Calculated properties

crystal, space group, system, theory, Ga-As bond length (most elongated bond of this type) under a tensile strain of 27.5% [Å], Ga-As bond length (most elongated bond of this type) under a tensile strain of 30% [Å], Ga-As bond length (most elongated bond of this type) under a tensile strain of 32.5% [Å], Ga-As bond length (most elongated bond of this type) under a tensile strain of 35% [Å]
GaAs, F-43m, "in tension along [100], other stresses relaxed", r2SCAN meta-GGA, 2.631, 2.649, 2.667, 2.683